| compound | system | functional | remark | surface energy [J/m^2] |
|---|---|---|---|---|
| pyrite IrS2 (001) | 11.3 Å film | PBE | doubtful: it includes the strain energy of another functional's geometry | 0.42 |